Calculated properties

crystal  system  functional  remark  result
non-crystalline In-Zn oxide of metal composition In:Zn = 2:1  In atom (bonded to 5 O; to 6 O without the defect; 3.93 Å from the defect) at an O vacancy holding two H (charge 0; as two H on metals; the missing O was bonded to 4 In; nearest metals In at 2.1 Å, In at 2.2 Å, In at 2.7 Å, In at 3.0 Å and In at 3.5 Å)  DFT-r2SCAN  such values missed their lab check, which had only other elements; a learned potential made the glass; the structure isn't a minimum in HSE06  QCC C_Q for In-115 191 MHz; quadrupolar asymmetry 0.78
amorphous In-Ga-Zn oxide (In:Ga:Zn = 3:1:2)  In atom (bonded to 5 O at 2.09 to 2.19 Å), defect-free, quenched sample 7  DFT-r2SCAN  such values missed their lab check, which had only other elements; a learned potential made the glass  QCC C_Q for In-115 -172 MHz; quadrupolar asymmetry 0.87
a-In–Ga–Zn–O with cation ratio In:Ga:Zn = 2:1:1  In atom (neighbours O at 2.08, 2.17, 2.23 and 2.24 Å; H at 1.87 Å; nearest metal Zn at 3.32 Å; 1.87 Å from the defect) at an O vacancy holding one H (charge +1; as H on metal; the missing O was bonded to 2 In and 1 Ga; nearest metals In at 2.1 Å, In at 2.4 Å, Zn at 2.6 Å, Ga at 2.7 Å and Zn at 3.1 Å)  LAK on r²SCAN geometries  such values missed their lab check, which had only other elements; a learned potential made the glass  QCC C_Q for In-115 359 MHz; quadrupolar asymmetry 0.78
a-In–Ga–Zn–O with cation ratio In:Ga:Zn = 1:2:1  In atom (with a share of the trapped electrons; neighbours O at 2.09, 2.18, 2.24, 2.33 and 2.39 Å; nearest metal Ga at 2.59 Å; 1.96 Å from the defect) at an O vacancy (charge 0; the missing O was bonded to 1 In, 1 Ga and 1 Zn; nearest metals Ga at 1.6 Å, Zn at 1.8 Å, In at 2.0 Å, Zn at 3.4 Å and Ga at 3.5 Å)  LAK on r²SCAN geometries  such values missed their lab check, which had only other elements; a learned potential made the glass  QCC C_Q for In-115 -270 MHz; quadrupolar asymmetry 0.74
a-In–Ga–Zn–O with cation ratio In:Ga:Zn = 3:2:1  In atom (with a share of the trapped electrons; neighbours O at 2.13, 2.23, 2.26 and 2.34 Å; nearest metal In at 2.85 Å; 2.78 Å from the defect) at interstitial H (charge -1; as a hydroxyl; nearest metals Zn at 2.6 Å, Ga at 2.6 Å, In at 2.8 Å, Ga at 2.9 Å and Zn at 3.3 Å)  LAK on r²SCAN geometries  such values missed their lab check, which had only other elements; a learned potential made the glass; metals trap two of the electrons, and in HSE06 such forms are almost never as stable as charge +1; includes a lasting rearrangement of the glass  QCC C_Q for In-115 -281 MHz; quadrupolar asymmetry 0.09
a-In–Ga–Zn–O with cation ratio In:Ga:Zn = 5:1:6  In atom (neighbours O at 2.06, 2.15, 2.18 and 2.32 Å; H at 1.81 Å; nearest metal Zn at 3.10 Å; 1.81 Å from the defect) at an O vacancy holding one H (charge -1; as H on metal; the missing O was bonded to 3 In; nearest metals In at 1.9 Å, In at 2.2 Å, In at 2.4 Å, In at 2.5 Å and Ga at 3.6 Å)  LAK on r²SCAN geometries  such values missed their lab check, which had only other elements; a learned potential made the glass; it may ionize in a larger cell; metals trap two of the electrons, and in HSE06 such forms are almost never as stable as charge +1; includes a lasting rearrangement of the glass  QCC C_Q for In-115 -187 MHz; quadrupolar asymmetry 0.89
amorphous-phase InGaZnO₄  In atom (bonded to 5 O; to 6 O without the defect; 2.23 Å from the defect) at an O vacancy (charge +2; the missing O was bonded to 2 In and 1 Zn; nearest metals In at 2.2 Å, Ga at 2.4 Å, Zn at 2.7 Å, Ga at 3.0 Å and In at 3.0 Å)  DFT-r2SCAN  such values missed their lab check, which had only other elements; a learned potential made the glass  QCC C_Q for In-115 -206 MHz; quadrupolar asymmetry 0.24
a-In–Ga–Zn–O with cation ratio In:Ga:Zn = 4:1:1  In atom (bonded to 6 O; 2.89 Å from the defect) at interstitial H (charge -1; as H on metal; nearest metals In at 1.8 Å, In at 2.0 Å, In at 2.9 Å, In at 3.0 Å and Ga at 3.0 Å)  LAK on r²SCAN geometries  such values missed their lab check, which had only other elements; a learned potential made the glass; usually not the lowest form at this charge  QCC C_Q for In-115 -173 MHz
non-crystalline In-Ga oxide of metal composition In:Ga = 3:1  In atom (bonded to 6 O at 2.08 to 2.37 Å) (the higher in coupling of 2 such), no defects, quench #3  LAK on r²SCAN geometries  such values missed their lab check, which had only other elements; a learned potential made the glass; the sign means little, as η is near 1  QCC C_Q for In-115 220 MHz
a-In–Ga–Zn–O with cation ratio In:Ga:Zn = 3:1:1  In atom (bonded to 5 O and 1 H; to 6 O without the defect; 2.15 Å from the defect) at an O vacancy holding one H (charge -1; as H on metal; the missing O was bonded to 2 In and 1 Ga; nearest metals Ga at 1.9 Å, In at 2.2 Å, In at 2.5 Å, In at 3.5 Å and In at 3.7 Å)  DFT-r2SCAN  such values missed their lab check, which had only other elements; a learned potential made the glass; it may ionize in a larger cell; metals trap two of the electrons, and in HSE06 such forms are almost never as stable as charge +1  QCC C_Q for In-115 253 MHz; quadrupolar asymmetry 0.60
a-In–Ga–Zn–O with cation ratio In:Ga:Zn = 4:2:3  In atom (bonded to 5 O; 3.20 Å from the defect) at interstitial H (charge -1; as H on metal; nearest metals In at 1.9 Å, In at 1.9 Å, Ga at 2.8 Å, Ga at 2.9 Å and In at 3.2 Å)  LAK on r²SCAN geometries  such values missed their lab check, which had only other elements; a learned potential made the glass; usually not the lowest form at this charge  QCC C_Q for In-115 197 MHz
amorphous In-Zn oxide (In:Zn = 5:1)  In atom (bonded to 5 O at 2.10 to 2.15 Å), defect-free, quenched sample 1  HSE06 on r²SCAN geometries  such values missed their lab check, which had only other elements; a learned potential made the glass  QCC C_Q for In-115 178 MHz
amorphous In-Zn oxide (In:Zn = 1:5)  In atom (bonded to 5 O at 2.07 to 2.15 Å), defect-free, quenched sample 2  HSE06 on r²SCAN geometries  such values missed their lab check, which had only other elements; a learned potential made the glass  QCC C_Q for In-115 128 MHz
a-In–Ga–Zn–O with cation ratio In:Ga:Zn = 2:1:2  In atom (bonded to 5 O; 2.67 Å from the defect) at interstitial H (charge -1; as H on metal; nearest metals Zn at 1.5 Å, Zn at 1.9 Å, Zn at 2.3 Å, In at 2.7 Å and Zn at 3.3 Å)  LAK on r²SCAN geometries  such values missed their lab check, which had only other elements; a learned potential made the glass; usually not the lowest form at this charge; includes a lasting rearrangement of the glass  QCC C_Q for In-115 -306 MHz
a-In–Ga–Zn–O with cation ratio In:Ga:Zn = 5:1:3  In atom (bonded to 6 O; 3.43 Å from the defect) at an O vacancy (charge +2; the missing O was bonded to 2 In and 1 Zn; nearest metals Zn at 2.0 Å, In at 2.4 Å, In at 2.5 Å, In at 3.4 Å and In at 3.5 Å)  LAK on r²SCAN geometries  such values missed their lab check, which had only other elements; a learned potential made the glass  QCC C_Q for In-115 186 MHz
a-In–Ga–Zn–O with cation ratio In:Ga:Zn = 2:2:1  In atom (bonded to 5 O; 2.42 Å from the defect) at interstitial H (charge +1; as a hydroxyl; nearest metals Zn at 2.4 Å, In at 2.4 Å, Zn at 2.6 Å, Ga at 2.7 Å and Zn at 2.9 Å)  LAK on r²SCAN geometries  such values missed their lab check, which had only other elements; a learned potential made the glass  QCC C_Q for In-115 -293 MHz
amorphous In-Ga-Zn oxide (In:Ga:Zn = 2:1:3)  In atom (bonded to 6 O at 2.03 to 2.37 Å), defect-free, quenched sample 2  r²SCAN with semicore states  such values missed their lab check, which had only other elements; a learned potential made the glass  QCC C_Q for In-115 -307 MHz
non-crystalline In-Ga oxide of metal composition In:Ga = 2:1  In atom (with a share of the trapped electrons; neighbours O at 2.08, 2.13, 2.19, 2.29 and 2.42 Å; nearest metal In at 3.03 Å; 2.13 Å from the defect) at an O vacancy (charge 0; the missing O was bonded to 4 In; nearest metals In at 1.9 Å, In at 2.1 Å, In at 2.2 Å, In at 2.6 Å and In at 3.6 Å)  DFT-r2SCAN  such values missed their lab check, which had only other elements; a learned potential made the glass; it may ionize in a larger cell  QCC C_Q for In-115 -187 MHz; quadrupolar asymmetry 0.57
non-crystalline In-Zn oxide of metal composition In:Zn = 1:1  In atom (bonded to 6 O; 3.62 Å from the defect) at interstitial H (charge -1; as H on metal; nearest metals Zn at 1.7 Å, In at 1.9 Å, Zn at 2.5 Å, Zn at 3.2 Å and In at 3.3 Å)  LAK on r²SCAN geometries  such values missed their lab check, which had only other elements; a learned potential made the glass; usually not the lowest form at this charge  QCC C_Q for In-115 24 MHz
non-crystalline In-Zn oxide of metal composition In:Zn = 1:3  In atom (with a share of the trapped electrons; neighbours O at 2.20, 2.25, 2.26, 2.27 and 2.38 Å; nearest metal Zn at 2.72 Å; 2.13 Å from the defect) at an O vacancy holding one H (charge -1; as H on metal; the missing O was bonded to 1 In and 3 Zn; nearest metals Zn at 1.5 Å, Zn at 2.0 Å, Zn at 2.1 Å, In at 2.1 Å and In at 3.5 Å)  HSE06 on r²SCAN geometries  such values missed their lab check, which had only other elements; a learned potential made the glass; it may ionize in a larger cell; metals trap two of the electrons, and in HSE06 such forms are almost never as stable as charge +1; the sign means little, as η is near 1  QCC C_Q for In-115 176 MHz; quadrupolar asymmetry 0.94